Computed values

| crystal | case | theory | remark | core-level Ir 4f7/2 binding energy (from the Fermi level, calibrated to one measured line) [eV] | core-level Ir 4f7/2 binding-energy shift (relative to the substrate's own line) [eV] |
|---|---|---|---|---|---|
| Ir(111), with a quarter layer of O in fcc hollows (2×2) | surface Ir atom (bonded to 9 Ir, and to F of the adsorbate; 1.2 Å below the adsorbate-free surface's top heavy atom) beside reacted CF (split into CO (with O from the slab, on Ir) and F (on Ir)), coverage 0.98 per nm² | PBEsol ΔSCF on r2SCAN+rVV10 geometries | its lab check passed, but had no case like this; other products may be lower | 61.03 | 0.22 |